{"formula": "CHf₄N(010) slab", "sg": "Cmmm, no. 65", "case": "15.2 Å thick film", "xc": "PET-OMat-S (machine-learned potential)", "surface energy [J/m2]": 1.8}
{"formula": "copper iron titanium oxide (CuFeTi₂O₆)", "sg": "R3, no. 146", "case": "Ta_Ti center (site 2 of 2), 1 out of 8", "xc": "r²SCAN", "substitution energy [eV]": 0.5}
{"formula": "Ba₄HfO₁₂Pb₂Zr", "sg": "I4/mmm, no. 139", "xc": "SCAN", "remark": "doubtful: it includes the strain energy of another functional's geometry", "formation energy [eV/atom]": -2.8}
{"formula": "1T-PtSSe", "case": "neutral S_Se center, 27-site supercell", "xc": "PBE+D3(BJ)", "mean outward shift of the defect site's first shell of neighbours [Å]": -0.019, "largest shift of a host atom [Å]": 0.033}
{"formula": "TaMo3Se8", "sg": "P-6m2", "case": "neutral Se vacancy (site 3 of 4), 36-atom cell", "xc": "LDA", "density of states within about 0.4 eV of the Fermi level [states/eV per atom]": 0.262}
{"formula": "CuOSY(11-20) slab", "sg": "R3m, no. 160", "case": "9.5 Å thick film", "xc": "HSEsol", "ionization potential [eV]": 4.9}
{"formula": "NbP (niobium phosphide)", "sg": "I4₁md, no. 109", "case": "Se_P center, doped at 1 in 18, biaxially strained by -2% in the (001) plane", "xc": "PBEsol", "remark": "doubtful: it includes the strain energy of another functional's geometry", "substitution energy [eV]": 0.7}
{"formula": "theta-alumina(100) slab", "case": "17.4 Å thick film", "xc": "BLYP", "calculated band gap [eV]": 4.4, "measured": "bulk Al2O3 (θ, C2/m): band gap = 7.4 eV"}
{"formula": "L12 Fe₃Pt(111) slab", "case": "10.6 Å thick film", "xc": "PBEsol", "density of states within about 0.2 eV of the Fermi level [states/eV per atom]": 1.242, "spin polarisation near the Fermi level [%]": -51.23, "largest spin moment on one atom [μB]": 2.799}
{"formula": "α-quartz silica(0001) slab", "case": "9.1 Å thick film", "xc": "PBE", "ionization potential [eV]": 8.4, "measured": "SiO2 (amorphous): ionisation energy = 9.4 eV"}
{"formula": "alpha-GeTe", "sg": "R3m", "xc": "SCAN", "calculated smallest direct gap [eV]": 0.711}
{"formula": "WTe₂ (tungsten ditelluride)", "case": "atomically thin sheet, in-plane strain εxx = εyy = -0.75%", "xc": "PBE", "ionization potential [eV]": 4.6}
{"formula": "L11 CuNi", "xc": "PBEsol", "volume [Å³/atom]": 11}
{"formula": "Al₃AsIn₃PSb₄", "sg": "Cm, no. 8", "xc": "PBE", "volume [Å³/atom]": 30}
{"formula": "rock-salt InN", "sg": "Fm-3m", "case": "(001) surface, 9.3 Å film", "xc": "rev-vdW-DF2", "remark": "doubtful", "density of states within about 0.2 eV of the Fermi level [states/eV per atom]": 0.069}
{"formula": "BrClIn₂", "sg": "Amm2, no. 38", "case": "atomically thin sheet, 1 monolayer", "xc": "HSE06@PBE", "remark": "doubtful", "electron affinity [eV]": 2.3}